DFT results

At the r2SCAN ΔSCF on r2SCAN+rVV10 geometries level, an O atom (bonded to 2 Si of the surface) of reacted N2O (split into N2 (with no bond to the surface) and O (on Si)) on (NH₂ + H)/Si(100)-(2×1) (one pair per dimer, all NH₂ on one side of the row) (at a coverage of 0.85/nm²) (remark: not checked against measurements; other products may be lower) shows an EB(O 1s) − EB(O 1s, O bonded to N in N₂O gas) of -6.41 eV, an initial-state component of the O 1s binding energy shift with respect to O bound to N in gaseous N₂O of -3.02 eV and a final-state contribution to the O 1s core-level shift relative to O bonded to N in gas-phase N₂O of -3.39 eV.
At the HSE06 ΔSCF level, an O atom (bonded to 4 Hf at 2.20 to 2.46 Å; 1.3 Å from the defect's centre; 3.0 Å into the amorphous HfO2 from the interface) at an O vacancy (charge +2; 3.7 Å into the amorphous HfO2 from the interface) in a stack of a-HfO₂ on a-InGaZnO₄ (remark: atoms' shifts narrowly missed their lab check; one small model of the interface; includes a wider rearrangement of the stack) shows an O 1s binding energy shift relative to the average inside the defect-free amorphous HfO₂ of 1.06 eV.
At the PBEsol ΔSCF on HSE06 geometries level, an O atom (bonded to 2 Al at 1.76 Å and 1 In at 2.15 Å; 4.3 Å from the defect's centre; 1.3 Å into the amorphous Al2O3 from the interface) at an In dangling bond (backed by two P and one O) (charge 0; spin moment 1 μB; 0.4 Å into the InP from the interface) in a stack of Al2O3 on In-terminated InP(001) (remark: atoms' shifts narrowly missed their lab check; one small model of the interface; the mean of any spin-split line) shows a defect-induced shift in the O 1s binding energy of the same atom of 0.03 eV.
At the HSE06 ΔSCF on r2SCAN geometries level, an O atom (neighbours Ga at 1.89 Å (which has 4 O), Ga at 1.91 Å (4 O), Ga at 2.01 Å (5 O); 1.68 Å from the defect) at an O vacancy (charge +2; the missing O was bonded to 3 Ga; nearest metals Ga at 1.6 Å, Ga at 2.0 Å, Ga at 2.1 Å, Ga at 3.6 Å and Ga at 3.6 Å) in amorphous Ga₂O₃ (remark: not checked against measurements; a learned potential made the glass; includes a lasting rearrangement of the glass; without the cell's charged background, about 0.2 eV higher per unit of positive charge) shows a XPS chemical shift ΔEb of the O 1s level relative to its mean in the defect-free film of 0.08 eV.
According to HSE06 ΔSCF, an O atom (bonded to 3 Hf at 2.02 to 2.22 Å; 2.2 Å from the defect's centre; 3.1 Å into the monoclinic HfO2 from the interface) at an O vacancy (charge +2; 2.5 Å into the monoclinic HfO2 from the interface) in a stack of monoclinic HfO₂(001) film on an amorphous SiO₂ substrate (remark: atoms' shifts narrowly missed their lab check; one small model of the interface) has a defect-induced shift in the O 1s binding energy of the same atom of 0.95 eV.
According to r2SCAN ΔSCF, an O atom (neighbours Zn at 1.97 Å (which has 4 O), Zn at 2.03 Å (4 O), In at 2.08 Å (5 O), In at 2.15 Å (5 O)) in amorphous mixed oxide of indium, gallium and zinc in the atomic proportions 1:1:2 (quenched sample no. 8, free of defects) (remark: not checked against measurements; a learned potential made the glass) has a XPS chemical shift ΔEb of the O 1s level relative to its mean in the defect-free film of -0.01 eV.
At the r2SCAN ΔSCF level, an O atom (neighbours Ga at 1.84 Å (which has 4 O), Ga at 1.86 Å (4 O), Ga at 1.89 Å (5 O)) in amorphous Ga-Zn oxide (Ga:Zn = 2:1) (defect-free, quenched sample 3) (remark: not checked against measurements; a learned potential made the glass) shows a XPS chemical shift ΔEb of the O 1s level relative to its mean in the defect-free film of 0.42 eV.
At the HSE06 ΔSCF on r2SCAN geometries level, N on the O site neighboring Hf on the La site in A-type lanthanum oxide (charge 0, on the O site with 4 La at 2.37 to 2.45 Å, atom: O with 1 Hf at 2.02 Å and 3 La at 2.47 to 2.65 Å, 2.0 Å from the defect) (remark: such values missed their lab check) shows an O 1s core-level shift relative to the same site in the perfect crystal of 0.55 eV and an O 1s core-level shift with respect to the site-averaged pristine bulk value of 0.68 eV.
At the r2SCAN ΔSCF level, Zr on the Hf site neighboring Nb on the Hf site in monoclinic hafnium oxide in P2₁/c, #14 (charge +1, atom: O with 1 Nb at 1.92 Å, 1 Hf at 2.13 Å and 1 Zr at 2.23 Å, 1.9 Å from the defect) (remark: such values missed their lab check) shows an O 1s core-level shift relative to the same site in the perfect crystal of 0.64 eV, an O 1s core-level shift with respect to the site-averaged pristine bulk value of 0.40 eV, an initial-state contribution to the O 1s core-level shift relative to the same site in the perfect crystal of 0.96 eV and a final-state contribution to the O 1s core-level shift relative to the same site in the perfect crystal of -0.32 eV.
According to HSE06 ΔSCF, an O atom (bonded to 1 C at 1.42 Å and 1 Si at 1.61 Å with an angle of 121°; bonded to the added C; 3.9 Å into the amorphous SiO2 from the interface) at an O dangling bond (backed by one Si) with added CH3 (charge 0; 4.8 Å into the amorphous SiO2 from the interface) in a stack of SiO2 on Si(001) (remark: atoms' shifts narrowly missed their lab check; one small model of the interface) has a defect-induced shift in the O 1s binding energy of the same atom of -0.19 eV.
According to LAK ΔSCF on r2SCAN geometries, an O atom (neighbours Ga at 1.87 Å (which has 5 O), Ga at 1.92 Å (4 O), In at 2.33 Å (6 O), In at 2.45 Å (6 O); 1.84 Å from the defect) at an O vacancy (charge +2; the missing O was bonded to 3 In and 1 Ga; nearest metals In at 2.1 Å, Ga at 2.4 Å, In at 2.5 Å, In at 2.7 Å and Ga at 3.3 Å) in amorphous In-Ga-O with In:Ga = 3:1 (remark: not checked against measurements; a learned potential made the glass; without the cell's charged background, about 0.2 eV higher per unit of positive charge) has a XPS chemical shift ΔEb of the O 1s level relative to its mean in the defect-free film of 0.57 eV.
According to LAK ΔSCF on r2SCAN geometries, an O atom (neighbours In at 2.15 Å (which has 5 O), In at 2.16 Å (5 O), In at 2.27 Å (4 O), In at 2.33 Å (6 O); 2.94 Å from the defect) at an O vacancy (charge 0; the missing O was bonded to 3 In; nearest metals In at 1.9 Å, In at 2.0 Å, In at 2.3 Å, In at 2.5 Å and In at 3.4 Å) in amorphous In₂O₃ (remark: not checked against measurements; a learned potential made the glass; it may ionize in a larger cell; includes a lasting rearrangement of the glass) has a XPS chemical shift ΔEb of the O 1s level relative to its mean in the defect-free film of 0.17 eV.
At the LAK ΔSCF on r2SCAN geometries level, an O atom (of a hydroxyl; neighbours Ga at 1.90 Å (which has 4 O), Ga at 1.91 Å (4 O); H at 0.973 Å; 0.97 Å from the defect) at an O vacancy holding two H (charge +2; as one H on metal and a hydroxyl; the missing O was bonded to 2 Ga and 1 Zn; nearest metals Ga at 1.8 Å, Ga at 2.1 Å, Zn at 2.5 Å, Ga at 2.9 Å and Ga at 3.1 Å) in amorphous Ga-Zn oxide (Ga:Zn = 5:1) (remark: a learned potential made the glass; without the cell's charged background, about 0.2 eV higher per unit of positive charge) shows a XPS chemical shift ΔEb of the O 1s level relative to its mean in the defect-free film of 2.25 eV.
According to LAK ΔSCF on r2SCAN geometries, an O atom (neighbours In at 2.12 Å (which has 5 O), In at 2.13 Å (5 O), In at 2.42 Å (5 O), In at 2.49 Å (6 O); 2.44 Å from the defect) at an O vacancy (charge +2; the missing O was bonded to 4 In; nearest metals In at 2.4 Å, In at 2.4 Å, In at 2.7 Å, In at 2.9 Å and Zn at 3.6 Å) in amorphous In-Zn-O with In:Zn = 2:1 (remark: not checked against measurements; a learned potential made the glass; without the cell's charged background, about 0.2 eV higher per unit of positive charge) has a XPS chemical shift ΔEb of the O 1s level relative to its mean in the defect-free film of 0.09 eV.
At the PBEsol ΔSCF on r2SCAN geometries level, an O atom (bonded to 2 Si at 1.68 to 1.71 Å and 1 Ti at 2.54 Å; 2.3 Å from the defect's centre; 2.3 Å into the amorphous SiO2 from the electrode's outer plane) at an O vacancy (2.0 Å into the amorphous SiO2 from the electrode's outer plane) in a stack of amorphous SiO2 between TiN(001) electrodes with 1.7 more O per nm² (remark: atoms' shifts narrowly missed their lab check; one small model of the interface) shows a defect-induced shift in the O 1s binding energy of the same atom of -0.28 eV, an initial-state O 1s binding energy shift relative to the same atom in the defect-free structure of 0.01 eV and a final-state contribution to the O 1s core-level shift relative to the same atom without the defect of -0.29 eV.
According to r2SCAN ΔSCF on r2SCAN+rVV10 geometries, an O atom (bonded to Mo, and to Y of the surface) of intact adsorbed MoO2Cl2 on clean bixbyite Y₂O₃(111) surface (at a coverage of 0.52/nm²) (remark: not checked against measurements; partly dissociated, with a bond stretched by over 18%; at best metastable, as a reacted form is lower; less sure, as electrons probably drifted into a level that the hole pulls down) has an EB(O 1s) − EB(O 1s, O bonded to Mo in MoO₂Cl₂ gas) of -2.51 eV and a final-state contribution to the O 1s core-level shift relative to O bonded to Mo in gas-phase MoO₂Cl₂ of -1.45 eV.